Calculated properties

DFT (r2SCAN) run on ordered Ba2.5Ca0.5Mg2 (P4/mmm), Al substituting for Mg (site 2 of 2), 1 in every 16 substituted finished: cell parameter a = 4.333 Å, unit-cell edge length c = 23.46 Å, mean distance between the dopant and its 8 nearest neighbours = 3.632 Å, ΔV_atom/V_atom = -0.929 %
DFT (PBEsol) run on Ga2ZnPt2, (100)-oriented film, ~14 Å thick, indexed on the ordered crystal's axes finished: cell parameter a = 3.199 Å, b lattice parameter = 6.943 Å, mean NN distance = 2.529 Å, separation of the outermost nuclei along the surface normal = 12.71 Å
DFT (r2SCAN) run on VCaNaO4 (Cmcm), Sn substituting for vanadium, 1 in every 4 substituted finished: cell parameter a = 5.917 Å, b lattice parameter = 9.444 Å, unit-cell edge length c = 7.141 Å, mean distance between the dopant and its 4 nearest neighbours = 1.943 Å, ΔV_atom/V_atom = 2.965 %
DFT (r2SCAN) run on Ti2CuAl3 (P3m1), Pb substituting for Al (site 2 of 3), 8.33% Pb finished: cell parameter a = 2.884 Å, unit-cell edge length c = 13.31 Å, mean distance between the dopant and its 12 nearest neighbours = 2.903 Å, ΔV_atom/V_atom = 3.629 %
r²SCAN+D3(BJ) run on ordered In1.5Al0.5Se3 (Cm), Zr substituting for In (4-fold site), 1 in every 12 substituted finished: cell parameter a = 6.835 Å, b lattice parameter = 3.931 Å, unit-cell edge length c = 19.25 Å, mean distance between the dopant and its 4 nearest neighbours = 2.661 Å, ΔV_atom/V_atom = -0.756 %
hybrid DFT (HSE06) run on magnesium pyrovanadate (Mg2V2O7) (C2/m), F substituting for O (4-fold site), 1 in every 21 substituted finished: cell parameter a = 6.366 Å, b lattice parameter = 8.621 Å, unit-cell edge length c = 4.965 Å, ⟨dNN⟩ at the dopant site = 1.954 Å, ΔV_atom/V_atom = 0.544 %
DFT (r2SCAN) run on Chevrel-phase Mo3Te4, vanadium substituting for Mo, 1 in every 12 substituted finished: cell parameter a = 10.40 Å, unit-cell edge length c = 11.86 Å, mean distance between the dopant and its 9 nearest neighbours = 2.743 Å, ΔV_atom/V_atom = -1.111 %
DFT (r2SCAN) run on CdCu2SiS4 (Pmn21), Sb substituting for Si, 1 in every 4 substituted finished: cell parameter a = 7.662 Å, b lattice parameter = 6.529 Å, unit-cell edge length c = 6.322 Å, mean distance between the dopant and its 4 nearest neighbours = 2.516 Å, ΔV_atom/V_atom = 3.410 %